DFT results

Q: What does SevenNet-l3i5 (machine-learned potential) give for Ir2CuO6 (P4_2/mnm)?
A: The elastic modulus C11 is 210.6 GPa, the elastic modulus C12 is 256.7 GPa, the elastic modulus C13 is 211.0 GPa, the elastic modulus C33 is 451.8 GPa and the elastic modulus C44 is 77.99 GPa.

Q: What does SevenNet-0 (machine-learned potential) give for BaMgPtGe2 (I-4m2)?
A: The elastic modulus C11 is 96.37 GPa, the elastic modulus C12 is 47.90 GPa, the elastic modulus C13 is 57.29 GPa, the elastic modulus C33 is 97.72 GPa and the elastic modulus C44 is -15.06 GPa.

Task: estimate the HSEsol result for Cu3NiTe4 (P-43m) (remark: doubtful: the k-mesh, or the interpolation on it, may be too coarse).
Answer: elastic modulus C11 21.01 GPa, elastic modulus C12 8.99 GPa and elastic modulus C44 -0.04 GPa

Q: What does GGA-PBEsol give for PtNi3 (R-3m) (remark: doubtful: a label or description may not fit the structure that was computed)?
A: The elastic modulus C11 is 403.4 GPa, the elastic modulus C12 is 169.1 GPa, the elastic modulus C13 is 142.6 GPa, the elastic modulus C33 is 428.3 GPa and the elastic modulus C44 is 90.53 GPa.

Q: What does rVV10 give for Fe2Te (P-3m1)?
A: The elastic modulus C11 is 112.9 GPa, the elastic modulus C12 is 31.88 GPa, the elastic modulus C13 is 19.35 GPa, the elastic modulus C33 is 58.80 GPa, the elastic modulus C44 is 12.24 GPa and the ν (Hill average) is 0.280.

Task: estimate the EAM (force field) result for CoCu2 (Fm-3m).
Answer: elastic modulus C11 109.6 GPa, elastic modulus C12 121.8 GPa and elastic modulus C44 -26.60 GPa

Q: What does GGA-PBEsol give for Fe2CoNi (R3m) (remark: doubtful: the cell is unstable against strain in DFT)?
A: The elastic modulus C11 is 193.3 GPa, the elastic modulus C12 is 85.33 GPa, the elastic modulus C13 is 39.80 GPa, the elastic modulus C33 is 278.1 GPa and the elastic modulus C44 is -39.47 GPa.

Q: What does GGA-PBEsol give for MoAl4 (I4/m) (remark: doubtful: the cell is unstable against strain in DFT)?
A: The elastic modulus C11 is 124.1 GPa, the elastic modulus C12 is 169.5 GPa, the elastic modulus C13 is 92.98 GPa, the elastic modulus C33 is 202.0 GPa and the elastic modulus C44 is 50.00 GPa.